DFT results

r²SCAN run on monoclinic FeCoAs₂ (Cm) finished: stabilisation energy of spiral magnetic order with respect to the lowest-energy collinear order = 0.0 meV per magnetic atom, spin rotation per unit length along the spiral propagation direction = 0 ° per nm, angular deviation δθ from collinearity for the nearest twisted spin pair in the magnetic spiral = 0.00 degrees, fractional lowering of the spin-twist energy by competing exchange = 45 %
r²SCAN run on trigonal Cd₃IrO₆ (P3̄1c) finished: stabilisation energy of spiral magnetic order with respect to the lowest-energy collinear order = 2.3 meV per magnetic atom, spin rotation per unit length along the spiral propagation direction = 430 ° per nm, spin-spiral period = 8 Å, angular deviation δθ from collinearity for the nearest twisted spin pair in the magnetic spiral = 60 degrees
r2SCAN+U run on orthorhombic CoMnAlO₄ (Imma) finished: stabilisation energy of spiral magnetic order with respect to the lowest-energy collinear order = 0.0 meV per magnetic atom, spin rotation per unit length along the spiral propagation direction = 0 ° per nm, angular deviation δθ from collinearity for the nearest twisted spin pair in the magnetic spiral = 0.00 degrees
r²SCAN run on Co2MnAl (P4/mmm) finished: stabilisation energy of spiral magnetic order with respect to the lowest-energy collinear order = 0.0 meV per magnetic atom, spin rotation per unit length along the spiral propagation direction = 0 ° per nm, angular deviation δθ from collinearity for the nearest twisted spin pair in the magnetic spiral = 0.00 degrees
r²SCAN run on Na4Mn2Sc3RhO10 (P3m1) finished: stabilisation energy of spiral magnetic order with respect to the lowest-energy collinear order = 5.3 meV per magnetic atom, angular deviation δθ from collinearity for the nearest twisted spin pair in the magnetic spiral = 70 degrees
r²SCAN run on MnCu4Ga (P-3m1) finished: stabilisation energy of spiral magnetic order with respect to the lowest-energy collinear order = 0.0 meV per magnetic atom, spin rotation per unit length along the spiral propagation direction = 0 ° per nm, angular deviation δθ from collinearity for the nearest twisted spin pair in the magnetic spiral = 0.00 degrees, fractional lowering of the spin-twist energy by competing exchange = 100 %
r²SCAN run on trigonal La₂GdO₄ (P3̄m1) finished: stabilisation energy of spiral magnetic order with respect to the lowest-energy collinear order = 0.0 meV per magnetic atom, spin rotation per unit length along the spiral propagation direction = 0 ° per nm, angular deviation δθ from collinearity for the nearest twisted spin pair in the magnetic spiral = 0.00 degrees, fractional lowering of the spin-twist energy by competing exchange = 30 %
r2SCAN+U run on hexagonal Sr₃MnSbF₅ (P6₃mc) finished: stabilisation energy of spiral magnetic order with respect to the lowest-energy collinear order = 7.3 meV per magnetic atom, spin rotation per unit length along the spiral propagation direction = 557 ° per nm, spin-spiral period = 6 Å, angular deviation δθ from collinearity for the nearest twisted spin pair in the magnetic spiral = 60 degrees
r²SCAN run on YCoSn (P4/nmm) finished: stabilisation energy of spiral magnetic order with respect to the lowest-energy collinear order = 0.0 meV per magnetic atom, spin rotation per unit length along the spiral propagation direction = 0 ° per nm, angular deviation δθ from collinearity for the nearest twisted spin pair in the magnetic spiral = 0.00 degrees
r2SCAN+U run on monoclinic Cu₂Mg₃MnV₄O₁₆ (C2/m) finished: stabilisation energy of spiral magnetic order with respect to the lowest-energy collinear order = 0.4 meV per magnetic atom
r2SCAN+U run on MnFeSc2O6 (R3m) finished: stabilisation energy of spiral magnetic order with respect to the lowest-energy collinear order = 10.7 meV per magnetic atom, spin rotation per unit length along the spiral propagation direction = 369 ° per nm, spin-spiral period = 10 Å, angular deviation δθ from collinearity for the nearest twisted spin pair in the magnetic spiral = 62 degrees
r2SCAN+U run on rhombohedral La₇Mo₇O₃₀ (R3̄) finished: stabilisation energy of spiral magnetic order with respect to the lowest-energy collinear order = 0.0 meV per magnetic atom, angular deviation δθ from collinearity for the nearest twisted spin pair in the magnetic spiral = 0.00 degrees, spin rotation per unit length along the spiral propagation direction = 0 ° per nm
r2SCAN+U run on rhombohedral CaVO₂ (R3̄m) finished: stabilisation energy of spiral magnetic order with respect to the lowest-energy collinear order = 5.9 meV per magnetic atom, spin rotation per unit length along the spiral propagation direction = 368 ° per nm, spin-spiral period = 10 Å, angular deviation δθ from collinearity for the nearest twisted spin pair in the magnetic spiral = 61 degrees
r2SCAN+U run on hexagonal CdFe₄V₂O₁₂ (P6₃/mmc) finished: stabilisation energy of spiral magnetic order with respect to the lowest-energy collinear order = 14.9 meV per magnetic atom, spin rotation per unit length along the spiral propagation direction = 366 ° per nm, spin-spiral period = 10 Å, angular deviation δθ from collinearity for the nearest twisted spin pair in the magnetic spiral = 61 degrees
r2SCAN+U run on triclinic Ba₃LaMo₃O₁₂ (P1̄) finished: stabilisation energy of spiral magnetic order with respect to the lowest-energy collinear order = 1.6 meV per magnetic atom, spin rotation per unit length along the spiral propagation direction = 183 ° per nm, spin-spiral period = 20 Å, angular deviation δθ from collinearity for the nearest twisted spin pair in the magnetic spiral = 79 degrees
r²SCAN run on orthorhombic MnGaO₃ (Pnma) finished: stabilisation energy of spiral magnetic order with respect to the lowest-energy collinear order = 0.0 meV per magnetic atom, spin rotation per unit length along the spiral propagation direction = 0 ° per nm, angular deviation δθ from collinearity for the nearest twisted spin pair in the magnetic spiral = 0.00 degrees, fractional lowering of the spin-twist energy by competing exchange = 85 %
r²SCAN run on gadolinium gallium garnet (Gd₃Ga₅O₁₂) finished: stabilisation energy of spiral magnetic order with respect to the lowest-energy collinear order = 0.0 meV per magnetic atom, angular deviation δθ from collinearity for the nearest twisted spin pair in the magnetic spiral = 0.00 degrees, spin rotation per unit length along the spiral propagation direction = 0 ° per nm
r2SCAN+U run on monoclinic Na₂WTcO₆ (P2₁/c) finished: stabilisation energy of spiral magnetic order with respect to the lowest-energy collinear order = 0.0 meV per magnetic atom, spin rotation per unit length along the spiral propagation direction = 0 ° per nm, angular deviation δθ from collinearity for the nearest twisted spin pair in the magnetic spiral = 0.00 degrees, fractional lowering of the spin-twist energy by competing exchange = 90 %
r²SCAN run on cubic Ni₂FeGe (Fm3̄m) finished: stabilisation energy of spiral magnetic order with respect to the lowest-energy collinear order = 0.0 meV per magnetic atom, spin rotation per unit length along the spiral propagation direction = 0 ° per nm, angular deviation δθ from collinearity for the nearest twisted spin pair in the magnetic spiral = 0.00 degrees
r²SCAN run on rhombohedral CoNi₄AsTe₂ (R3̄m) finished: stabilisation energy of spiral magnetic order with respect to the lowest-energy collinear order = 0.0 meV per magnetic atom, spin rotation per unit length along the spiral propagation direction = 0 ° per nm, angular deviation δθ from collinearity for the nearest twisted spin pair in the magnetic spiral = 0.00 degrees
r²SCAN run on trigonal Co₂NiZnGa₂ (P3̄m1) finished: stabilisation energy of spiral magnetic order with respect to the lowest-energy collinear order = 0.0 meV per magnetic atom, spin rotation per unit length along the spiral propagation direction = 0 ° per nm, angular deviation δθ from collinearity for the nearest twisted spin pair in the magnetic spiral = 0.00 degrees, fractional lowering of the spin-twist energy by competing exchange = 15 %
r2SCAN+U run on LuVO₃ perovskite finished: stabilisation energy of spiral magnetic order with respect to the lowest-energy collinear order = 0.0 meV per magnetic atom, spin rotation per unit length along the spiral propagation direction = 0 ° per nm, angular deviation δθ from collinearity for the nearest twisted spin pair in the magnetic spiral = 0.00 degrees, fractional lowering of the spin-twist energy by competing exchange = 5 %
r2SCAN+U run on rhombohedral Li₂WTcO₆ (R3) finished: stabilisation energy of spiral magnetic order with respect to the lowest-energy collinear order = 0.0 meV per magnetic atom, spin rotation per unit length along the spiral propagation direction = 0 ° per nm, angular deviation δθ from collinearity for the nearest twisted spin pair in the magnetic spiral = 0.00 degrees, fractional lowering of the spin-twist energy by competing exchange = 35 %
r2SCAN+U run on monoclinic Fe₂Ti₂O₇ (C2/m) finished: stabilisation energy of spiral magnetic order with respect to the lowest-energy collinear order = 1.7 meV per magnetic atom, spin rotation per unit length along the spiral propagation direction = 406 ° per nm, spin-spiral period = 9 Å, angular deviation δθ from collinearity for the nearest twisted spin pair in the magnetic spiral = 59 degrees